Within r²SCAN+U, Li2VIO7 (P1) is found to have a net magnetic moment μ of 0.00 Bohr magnetons per atom.
Ba2Ta2Nb3O9 (P4/mmm) was studied in r²SCAN, where its heat of formation equals -2.81 eV/atom.
Zn3MnO4 (Pmc2_1) was studied in r²SCAN+U+rVV10, where its heat of formation equals -1.75 eV/atom.
Within diffusion Monte Carlo on cohesion (with LDA's fixed nodes), Be15B2C7 (R3m) is found to have a diffusion Monte Carlo cohesive energy of 4.98 eV/atom.
Within r²SCAN, LaOsSi (P4/nmm) is found to have an atomic volume of 21.8 Å3/atom.
VMoB4 (R3m) was studied in GGA-PBE, where its mass per unit volume equals 6.00 g/cm³, its E_compound − E_competing phases equals 42 meV/atom, its cohesive energy equals 6.67 eV/atom and its density of states at the Fermi level equals 0.32 per eV per atom.
CsFeO2 (I-42d) was studied in GGA-PBE, where its mass per unit volume equals 4.90 g/cm³, its E_compound − E_competing phases equals 8 meV/atom and its cohesive energy equals 4.46 eV/atom.
LiVO2 (Cmcm) was studied in r²SCAN+U, where its largest local moment equals 1.47 μ_B, its net magnetization equals 0.00 T and its ferromagnetic stabilization energy relative to the lowest competing magnetic order equals -62 meV per magnetic atom.